Task: estimate the DFT-PBE result for a nanosheet of In3AlGa2Se6 (remark: doubtful: it includes the strain energy of another functional's geometry).
Answer: energy of mixing from InGaSe2 and InAlSe2 as such sheets -2.473 meV/atom

Q: What does PET-MAD-S 1.6 (machine-learned potential) give for a nanosheet of In3Al2GaSe6 (remark: doubtful: the cell and its end members may not have kept one structure)?
A: The energy of mixing from InGaSe2 and InAlSe2 as such sheets is -3.941 meV/atom.